Q: What does rev-vdW-DF2 give for the band of the bend of SiH bonded to Ge and two Si (2 modes per cell) beside the reacting site before the step AsH3(g) → AsH2* + H* (at two bonded surface atoms (bare Ge and bare Ge)) on Si(110) slab with H atoms on the remaining surface sites (1.3 nm² cell)?
A: The mean harmonic wavenumber weighted by IR intensity is 590 cm⁻¹.

Task: estimate the harmonic transition-state theory on r2SCAN+rVV10//rev-vdW-DF2 result for the reaction Al(CH3CH(CH2)CH3)3* → Al(CH3CH(CH2)CH3)2* + CH3CH(CH2)CH3* on Al-terminated RuAl(100) precovered with 1.2 dmbd per nm² (1.61 nm² cell, dmbd: 2,3-dimethylbutadiene) (remark: the same calculation in rev-vdW-DF2 missed its lab check on clean surfaces' barriers; any barrier to entering the layer is left out; may be too fast, as any rise to the separated fragments isn't counted).
Answer: log₁₀ of the reaction probability per gas-surface collision at 300 °C, without blocking by the layer -8.2